DFT results

[TASK] Al_Si near the Si3N4/Al0.25Ga0.75N polar-face interfaces, a-Si3N4, 2.6 Å from interface 1 on metal-polar Al0.25Ga0.75N(0001), site with 4 N neighbours (remark: one site in one model; one charge is only metastable; the glass itself may hold the carrier; involves a charge at which the stack's own anions bond to each other; the defect moves or rebonds away from this site; not converged with the cell's size; the same calculation in HSE06 missed its lab check): +2/+1 CTL relative to the Al0.25Ga0.75N VBM = 0.65 eV, +1/0 CTL relative to the Al0.25Ga0.75N VBM = 0.38 eV, +1/-1 CTL relative to the Al0.25Ga0.75N VBM = 0.43 eV
[r²SCAN] an Al vacancy near the interface of SiO2 on the polar faces of Al0.25Ga0.75N, 3.9 Å into the Al0.25Ga0.75N from interface 2, the N face, (000-1), of Al0.25Ga0.75N against SiO2, at a site bonded to 4 N (remark: one site in one model; a metastable level in HSE06; a broken-symmetry spin state; the same calculation in HSE06 missed its lab check): +1/0 CTL relative to the Al0.25Ga0.75N VBM = 0.14 eV